## B3Cr2W (Amm2), under biaxial strain of -1% in the (001) plane
PBEsol results
longest B bond length in the first coordination shell: 1.823 Å
strain perpendicular to the (001) plane: 0.714 %